{"compound": "SiF4 adsorbed on Si/Ti-terminated Ti5Si3(0001)", "method": "rev-vdW-DF2", "remark": "the program warned about an electronic state", "shortest F-Ti distance (adsorbate F, surface Ti) [Å]": 2.06, "shortest Si-Ti distance (adsorbate Si, surface Ti) [Å]": 2.65, "r_max(F–Si), adsorbate-internal bonds [Å]": 1.79}
{"compound": "4H-SiC", "system": "chlorine atom occupying a carbon lattice site, 4H polytype, charge +2, spin 1/2, on the hexagonal site of C, about Cs symmetry, nucleus: Si with 3 C at 1.83 Å, 1 Cl at 2.50 Å and 3 Si at 2.62 to 2.63 Å, with the most spin", "method": "r²SCAN on HSE06 geometries", "remark": "the isotropic part lacks core polarization", "Si-29 contact hyperfine constant [MHz]": -140, "anisotropic ²⁹Si hyperfine constant b (A∥ = a + 2b) [MHz]": -44.7}
{"compound": "anatase TiO2:Ca,H (1 Ca replacing Ti, 2 interstitial H, 16-formula-unit cell)", "system": "lowest-energy configuration found, zero stress, space group C2", "method": "r²SCAN+rVV10", "remark": "not checked against measurements", "effective co-ordination number of calcium": 6, "maximum deviation of calcium from its ideal crystallographic position [Å]": 0.03, "maximum deviation of oxygen from its ideal crystallographic position [Å]": 0.61, "average H bond length [Å]": 0.970, "minimum bond length around H [Å]": 0.970, "effective co-ordination number of hydrogen": 1}
{"compound": "R-type WS2 homobilayer with AbA AbA stacking", "system": "4 GPa pressure applied perpendicular to the layers, first letter is the lowest site, anion sites in capitals", "method": "r²SCAN+rVV10", "remark": "not checked against measurements", "total energy (enthalpy under pressure) referenced to AbA BcB stacking [meV per unit cell]": 185.48, "spacing of the atomic planes bounding the van der Waals gap [Å]": 3.340}